First-principles data

beta-Ga2O3, (100) surface plane, 12.1 Å slab
functional: revPBE+D3(BJ)
ionization potential (IP): 7.01 eV

In4CN3 (space group Pm-3m, #221)
functional: WC
calculated band-gap energy: 0.00 eV

RuNiSnSi (space group Pmn21, #31), (100) surface plane, 7.4 Å slab
functional: PET-OMat-S (machine-learned potential)
specific surface energy: 1.62 J/m2

Fe, (110) film, thickness ≈ 11 Å, Pd substituted for the outermost Fe
functional: DFT (PBEsol)
remark: doubtful
nearest-neighbor distance averaged over all atoms: 2.399 Å
thickness between the outermost atoms: 10.17 Å
substituent–host NN distance in the slab: 2.554 Å

SnGeS2Se2 (space group Cm, #8), sheet, 1L
functional: PBE+D3(BJ)
nearest-neighbor distance averaged over all atoms: 2.525 Å
thickness between the outermost atoms: 3.209 Å
lattice parameter along the a axis: 3.640 Å
b-axis lattice constant: 12.54 Å

TiSe (space group Pnma, #62), (001) surface plane, 6.3 Å slab
functional: DFT (PBE)
workfunction: 3.99 eV

rock-salt VC (space group Fm-3m, #225), (001) surface plane, 10.3 Å slab
functional: DFT (PBEsol)
specific surface energy: 1.51 J/m2
experiment: VC (Fm-3m): mean surface energy 1.35 J/m²

antifluorite Mg2Si, neutral Si monovacancy (V_Si), Mg-rich limit, 24-atom supercell
functional: r2SCAN meta-GGA
defect formation enthalpy ΔHf: 1.82 eV

rhombohedral Sb, (11-20) surface plane, 4.4 Å slab
functional: DFT (PBE)
workfunction: 4.31 eV
experiment: Sb (rhombohedral, R-3m): work function 4.6 eV

V2CN (space group P4/mmm, #123)
functional: r2SCAN meta-GGA
DOS near EF (about ±0.4 eV): 0.666 states/eV per atom

Y3Au3Sb4 (space group I-43d, #220)
functional: optB88-vdW
calculated width of the largest electronic gap close to EF: 0.699 eV
calculated HOMO-LUMO energy gap ΔEHL: 0.699 eV

GeCrTe3 (space group R-3, #148), sheet, 1L
functional: HSE06 hybrid DFT
electron affinity: 4.17 eV

γ-InSe (space group R3m, #160), S on the Se site (S_Se) (site 1 of 2), 1 out of 14
functional: HSE06@PBE
calculated width of the largest electronic gap close to EF: 0.913 eV
calculated HOMO-LUMO energy gap ΔEHL: 0.913 eV
experiment: undoped InSe (γ, R3m): band gap 1.29 eV

CrSb2 (space group Pnnm, #58), (010) surface plane, 16.9 Å slab
functional: DFT (PBEsol)
DOS near EF (about ±0.2 eV): 0.746 states/eV per atom
near-EF spin polarization: -4.62 %
highest spin magnetic moment among all atomic sites: 3.296 μB

bismuthinite (Bi2S3) (space group Pnma)
functional: r²SCAN+D3(BJ)
calculated minimum direct band gap: 1.543 eV
experiment: Bi2S3 (Pnma): smallest direct gap 1.7 eV (electrodeposited film)

A15 Nb3Pb (space group Pm-3n), Al substituting for Pb, 1 in 8
functional: r2SCAN meta-GGA
DOS near EF (about ±0.4 eV): 1.087 states/eV per atom